DFT results

* HF-mediated Y–O bond scission in the Y$_2$O$_3$ model cluster YF$_2$(H$_2$O)-OY(OH)$_2$(H$_2$O) in water, 3 additional explicit H₂O, etchant at 1 mol L⁻¹, path starting with binding of the new group at the metal center: ωB97M-V/SMD//B3LYP-D4 (remark: this method missed its lab check; includes the metal's uptake of water; the metal may hold too few waters; forms with a further bridge, which can be much lower, were left out) G$_{rel}$ of the intermediate after coordination of a new non-water ligand to the metal and before bond cleavage (25 °C, reference: separated reactants) -133.2 kJ/mol, ΔG$_{TS2}$ relative to the free reactants (Y-O breaking, T = 25 °C) -97.1 kJ/mol, Gibbs free energy of the product complex relative to the separated reactants at 25 °C -101.2 kJ/mol
* amorphous In-Ga-Zn oxide (In:Ga:Zn = 1:4:1), O atom (bonded to 3 Ga; 3.82 Å from the defect) (the higher in shift of 2 such) at an O vacancy holding two H (charge 0; as two H on metals; the missing O was bonded to 2 Ga and 1 Zn; nearest metals Ga at 1.8 Å, Ga at 2.4 Å, Zn at 2.6 Å, Ga at 3.0 Å and Ga at 3.6 Å): r2SCAN (remark: not checked against measurements; a learned potential made the glass; includes a lasting rearrangement of the glass; with the core hole its sign may differ) initial-state contribution to the O 1s binding energy shift from the average over O atoms in the defect-free film 0.69 eV, O 1s BE shift (initial state only, same atom, defective minus pristine) 0.09 eV